With r2SCAN+U, we obtain for ZnCoF6 (space group R-3) (element: Co) a Co EFG Vzz of 13.99 10²¹ V/m², a Co quadrupolar asymmetry parameter ηQ of 0.00, an absolute value of the ⁵⁹Co quadrupolar coupling of 142.05 MHz and a position of the highest-frequency line in the Co-59 NQR spectrum of 30.44 MHz.